Computed values

Task: estimate the PBEsol result for La2HfRh4Ge3 (lanthanum hafnium rhodium germanide) [P-4m2, No. 115] (biaxial ε∥ = +1%, (100) plane).
Answer: near-Fermi-level density of states (DOS, window half-width ≈ 0.2 eV) 0.517 states/eV per atom, energy difference ΔE with respect to the unstrained lattice 1.981 meV atom⁻¹ and average of the two in-plane principal stresses (tension taken as positive) 1.719 GPa